Calculations on magnesium cluster containing 5 atoms, supported on platinum(111) (prior to any reaction with the substrate) with GGA-PBEsol (remark: the same calculation in r2SCAN+rVV10 missed its lab check) yield an energy difference between heaped or upright and flat-lying structures (former minus latter) of 1.55 eV. Calculations on the Cl-H pair (Cl_C–Hᵢ) in 4H-carborundum (quasi-cubic C site, spin moment 0 μB in charge state +2 and 1 μB in charge state +1) with HSE (remark: such values missed their lab check) yield a lattice relaxation energy in charge state +2, starting from the relaxed structure of charge state +1 of 0.68 eV, a Huang–Rhys factor in charge state +2, starting from the geometry of charge state +1 of 13, an effective vibrational energy ħΩ of the charge +2 state along the +2/+1 configuration coordinate of 48 meV, a lattice relaxation energy in charge state +1, starting from the relaxed structure of charge state +2 of 0.37 eV, a Huang–Rhys factor in charge state +1, starting from the geometry of charge state +2 of 7.6 and an effective vibrational energy ħΩ of the charge +1 state along the +2/+1 configuration coordinate of 41 meV. With DD-r²SCAN, we obtain for the Ti-Zn pair (Ti_Al–Zn_Al) in aluminium nitride (ground-state structure at each charge state q) (remark: not checked against measurements) a ΔV_rel (q = +1, EF = EV) of 6.9 Å³, a relaxation volume in charge state +1 with the Fermi level at the conduction band minimum of 13.9 Å³, a strain derivative of the defect formation energy, dE_f/dε, for biaxial tension in the (001) plane, q = +1, EF at the VBM of -120 meV/%, a strain sensitivity of the defect formation energy under [100] uniaxial tensile stress, signed minimum over orientations (q = +1, Fermi level at VBM) of -45 meV/% and a max. dE_f/dε over orientations (uniaxial stress ∥ [100], tensile ε > 0, q = +1, EF = E_VBM) of -42 meV/%. With PBEsol ΔSCF on r²SCAN+rVV10 geometries, we obtain for an F atom (in C5HF6O2; bonded to C; one of 6 alike) of reacted hexafluoroacetylacetone (enol) (split into C5HF6O2 (on Hf) and H (on O)) on hydroxyl-covered m-HfO₂(1̄11) with terminal OH at 2.3/nm², bridging OH at 2.3/nm² and H₂O at 2.3/nm² (adsorbate coverage of 0.76 per nm²) (remark: not checked against measurements; other products may be lower) a ΔEB(F 1s) vs. F bonded to C in gas-phase Hhfac, mean of 6 alike atoms of -1.17 eV. With r²SCAN on HSE06 geometries, we obtain for the Ga-Zn pair (Ga_Al–Zn_Al) in alpha-aluminium oxide (spin-1 center in the +1 charge state, symmetry close to C1) (remark: HSE06, which gave the structure, may spread the hole too far) a N↑ − N↓ summed over all Al atoms of -0.03 electrons, a N↑ − N↓ summed over all Ga atoms of 0.00 electrons, a N↑ − N↓ summed over all O atoms of 1.85 electrons and a N↑ − N↓ summed over all Zn atoms of 0.18 electrons. Calculations on the reaction O-Sb(OEt)2* + Te(SiMe3)2 → O-Sb(OEt)(Te(SiMe3))* + SiMe3(OEt) (ligand swap with a co-reactant; following O-H* + Sb(OEt)3 → O-Sb(OEt)2* + EtOH; the grafted Sb is bonded to one O of the surface) on α-cristobalite SiO₂(101) with single silanols (one OH per surface Si) at 4.9 per nm² (A = 1.63 nm² per surface cell) with HSE06-D3(BJ)//r²SCAN+rVV10 (remark: not checked against measurements; includes a rearrangement after desorption) yield a product desorption energy of -0.12 eV. Calculations on the reaction Cu(py)* + pyridine(g) → Cu(py)2* (py = pyridine) at a top Cu atom (originally bonded to 3 I) on CuI(110) slab (surface area of 1.52 nm² per cell) with RPBE//r²SCAN+rVV10 (remark: not checked against measurements; a state may be metastable; crowded by its periodic images; includes a rearrangement of the surface) yield a reaction energy ΔE for taking up the ligand of 0.12 eV. With ωB97M-V/C-PCM//B3LYP-D4, we obtain for the Si-O bond-breaking step in wet etching of Hf silicate by aqueous HF (cluster model SiF₃-OHf(OH)₃) (associative pathway, 3 additional explicit waters, etchant concentration 1 mol/L) (remark: this method missed its lab check; includes the metal's uptake of water; the metal may hold too few waters; forms with a further bridge, which can be much lower, were left out) a Gibbs free energy change for forming the third intermediate (adduct) from the isolated reactants at 25 °C of -78.7 kJ/mol, a free energy ΔG of the fourth reaction intermediate referenced to infinitely separated reactants (adduct, 25 °C) of -70.8 kJ/mol, a ΔG of TS5 (Si–O cleavage) vs. separated reactants at 25 °C of -49.5 kJ/mol and a G_rel of the product complex (25 °C, reference: infinitely separated reactants) of -60.8 kJ/mol.